DFT results

## BaAuSi2Ge (I4mm)
SevenNet-0 (machine-learned potential) results
formation energy per atom: -0.39 eV/atom

## triclinic VNbCuO6 (P1)
BEEF-vdW results
formation energy per atom: -2.07 eV/atom

## hexagonal TiHf3C2N2 (P-6m2)
HSE results
formation energy per atom: -1.19 eV/atom

## monoclinic Ge3Si6C (Cm)
HSE results
formation energy per atom: 0.21 eV/atom

## rhombohedral ZrMgP2 (R-3m)
r²SCAN results
formation energy per atom: -1.08 eV/atom

## Hf2ZrTi3Al6 (C2/m)
r²SCAN results
formation energy per atom: -0.43 eV/atom

## AlSiP (R3m)
PET-MAD-S 1.6 (machine-learned potential) results
formation energy per atom: -0.43 eV/atom

## rhombohedral MgPdSrBa (R3m)
PET-OMat-S (machine-learned potential) results
formation energy per atom: -0.38 eV/atom

## Sr2ZnCdO2Te2 (Cm)
MACE-MPA-0+D3(BJ) (machine-learned potential) results
formation energy per atom: -1.64 eV/atom

## tetragonal CuNb2Hf2 (I4/mmm)
r²SCAN results
formation energy per atom: -0.06 eV/atom

## monoclinic BiSnHf2Sb2 (Cm)
MACE-MPA-0 (machine-learned potential) results
formation energy per atom: -0.26 eV/atom

## SnPtS2Se2 (P3m1)
revTPSS results
remark: doubtful: it includes the strain energy of another functional's geometry
formation energy per atom: -0.37 eV/atom

## monoclinic InAg5 (C2/m)
GGA-PBEsol results
formation energy per atom: -0.05 eV/atom

## Pt4GeSi (P4/mmm)
r2SCAN-L results
formation energy per atom: -0.50 eV/atom

## trigonal V3TaS4Se4 (P3m1)
HSE06+D3(BJ) results
remark: doubtful
formation energy per atom: -0.98 eV/atom

## orthorhombic GaAl3Mo4Zr4 (Amm2)
GGA-PBEsol results
formation energy per atom: -0.31 eV/atom